the gas-phase dissociative electron attachment e⁻ + In(OiPr)3 → In(OiPr)2⁻ + OiPr was studied in PBE0-D3(BJ)//ωB97X-D3(BJ) (remark: not checked against measurements), where its E_th (thermochemical, 0 K) equals 0.39 eV.